a-GaZnO (Ga:Zn = 1:5), Ga atom (neighbours O at 1.83, 1.84, 1.89 and 1.90 Å; nearest metal Zn at 2.78 Å; 2.92 Å from the defect) at an O vacancy (charge +2; the missing O was bonded to 1 Ga and 2 Zn; nearest metals Zn at 1.8 Å, Zn at 1.8 Å, Ga at 2.9 Å, Zn at 3.1 Å and Zn at 3.5 Å) by LAK ΔSCF on r2SCAN geometries (remark: not checked against measurements; a learned potential made the glass; without the cell's charged background, about 0.2 eV higher per unit of positive charge) → core-level Ga 2p binding-energy shift (relative to its element's mean in the defect-free film) 0.61 eV
amorphous In-Ga oxide (In:Ga = 1:5), Ga atom (with a share of the trapped electrons; neighbours O at 1.87, 1.91 and 1.96 Å; nearest metal Ga at 2.66 Å; 1.73 Å from the defect) at an O vacancy (charge 0; the missing O was bonded to 1 In and 2 Ga; nearest metals Ga at 1.5 Å, Ga at 1.7 Å, In at 2.2 Å, Ga at 3.5 Å and Ga at 3.6 Å) by r2SCAN ΔSCF (remark: not checked against measurements; a learned potential made the glass) → core-level Ga 2p binding-energy shift (relative to its element's mean in the defect-free film) -0.38 eV
non-crystalline Al2O3 layer over a non-crystalline InGaZnO4 underlayer, Ga atom (bonded to 5 O at 1.86 to 2.00 Å; 2.7 Å from the defect's centre; 0.8 Å into the amorphous InGaZnO4 from the interface) at an O vacancy with added S (charge +6; 2.3 Å into the amorphous InGaZnO4 from the interface) in a stack by HSE06 ΔSCF (remark: atoms' shifts narrowly missed their lab check; one small model of the interface; includes a wider rearrangement of the stack; an unsure alignment; atoms move off their sites; the passivant doesn't stay bonded at the defect) → core-level Ga 2p binding-energy shift (relative to the same atom without the defect) 1.34 eV
a-GaZnO (Ga:Zn = 5:1), Ga atom (neighbours O at 1.81, 1.83, 1.90 and 1.98 Å; nearest metal Ga at 3.16 Å; 3.32 Å from the defect) at an O vacancy (charge +2; the missing O was bonded to 3 Ga; nearest metals Ga at 1.8 Å, Ga at 2.4 Å, Ga at 2.6 Å, Ga at 2.9 Å and Ga at 3.3 Å) by HSE06 ΔSCF on r2SCAN geometries (remark: not checked against measurements; a learned potential made the glass; includes a lasting rearrangement of the glass; without the cell's charged background, about 0.2 eV higher per unit of positive charge) → core-level Ga 2p binding-energy shift (relative to its element's mean in the defect-free film) 0.47 eV
zinc-blende GaP [No. 216], Va_P–N_P complex, charge +1, atom: Ga with 1 N at 1.96 Å and 2 P at 2.34 Å, 2.0 Å from the defect by PBEsol ΔSCF on r2SCAN geometries (remark: such values missed their lab check, which had only other elements; one k-point can split like atoms by about 0.3 eV) → core-level Ga 2p binding-energy shift (relative to the perfect crystal) 0.98 eV
SiO2 on the polar faces of GaN, Ga atom (bonded to 3 N at 1.96 to 2.00 Å; 0.0 Å from the defect's centre; 0.7 Å into the GaN from the interface at the Ga face (0001) of GaN) at a Ga dangling bond (backed by three N) (charge 0; spin moment 1 μB; 0.7 Å into the GaN from the interface at the Ga face (0001) of GaN) in a stack by HSE06 ΔSCF (remark: atoms' shifts narrowly missed their lab check; one small model of the interface; the mean of any spin-split line) → core-level Ga 2p binding-energy shift (relative to the mean line inside the GaN without the defect) -0.46 eV
amorphous In-Ga-Zn-O (In:Ga:Zn = 3:2:1), metal atom (of those within 4 Å) whose 1s level changes most at interstitial H (charge +1) by r2SCAN ΔSCF (remark: not checked against measurements; a learned potential made the glass; without the cell's charged background, about 0.2 eV higher per unit of positive charge; some sites include a lasting rearrangement of the glass) → core-level Ga 2p binding-energy shift (relative to its element's mean in the defect-free film, mean over 16 sites where that is Ga) 0.19 eV, core-level Ga 2p binding-energy shift (relative to its element's mean in the defect-free film, lowest of 16 sites where that is Ga) -0.35 eV, core-level Ga 2p binding-energy shift (relative to its element's mean in the defect-free film, highest of 16 sites where that is Ga) 0.64 eV, core-level Ga 2p binding-energy shift (relative to its element's mean in the defect-free film, mean over the 12 sites where it's bonded to 4 O) 0.21 eV, core-level Ga 2p binding-energy shift (relative to its element's mean in the defect-free film, mean over the 4 sites where it's bonded to 5 O) 0.11 eV, core-level In 3d binding-energy shift (relative to its element's mean in the defect-free film, mean over 12 sites where that is In) 0.22 eV
underdense amorphous InGaZnO4 of density 5.24 g/cm³, Ga atom (neighbours O at 1.81, 1.81, 1.86 and 1.88 Å; nearest metal Zn at 2.79 Å; 2.4 Å from the defect) at interstitial H (charge +1; as a hydroxyl; nearest metals Ga at 2.4 Å, In at 2.6 Å, Zn at 2.7 Å, Ga at 2.9 Å and Zn at 3.4 Å) by r2SCAN ΔSCF (remark: not checked against measurements; a learned potential made the glass; without the cell's charged background, about 0.2 eV higher per unit of positive charge) → core-level Ga 2p binding-energy shift (relative to its element's mean in the defect-free film) 0.47 eV